PtCo6Mn [P4/mmm], +1.5% (100) biaxial strain by DFT-PBE (remark: doubtful: the average over energy may be far from the value at the Fermi level itself, and can even change the other way) => density of electronic states g(E) within roughly 0.2 eV on either side of the Fermi level 1.566 states/eV per atom, spin polarisation in the vicinity of the Fermi level -22.71 %
RuPtNiAl3 [P4mm] by DFT (LDA) => density of electronic states g(E) within roughly 0.2 eV on either side of the Fermi level 0.295 states/eV per atom
SnSi3 [P-4m2], lattice parameters set to GeSi3 values by DFT-PBE (remark: doubtful) => density of electronic states g(E) within roughly 0.2 eV on either side of the Fermi level 0.022 states/eV per atom
BVCSn [R3m] by r2SCAN+rVV10 => density of electronic states g(E) within roughly 0.2 eV on either side of the Fermi level 0.467 states/eV per atom, average Fermi velocity 2.351 10⁵ m/s
V2PAsS6 [Cm] by DFT (LDA) => density of electronic states g(E) within roughly 0.2 eV on either side of the Fermi level 0.572 states/eV per atom, spin polarisation in the vicinity of the Fermi level 90.17 %, maximum site-projected spin moment 1.654 μB
V3WSi2Ge2 [Pm], shear strain of +4.5% between the [010] and [100] directions by optB88-vdW => density of electronic states g(E) within roughly 0.2 eV on either side of the Fermi level 0.648 states/eV per atom, elastic strain energy 0.206 meV atom⁻¹, τ 0.228 GPa
Ag6AuPd [P4/mmm] by DFT (LDA) => density of electronic states g(E) within roughly 0.2 eV on either side of the Fermi level 0.236 states/eV per atom
BiInAu3 [P2/m], -3% biaxial strain in (001), no Poisson relaxation by DFT-PBEsol (remark: doubtful: the k-mesh, or the interpolation on it, may be too coarse) => density of electronic states g(E) within roughly 0.2 eV on either side of the Fermi level 0.312 states/eV per atom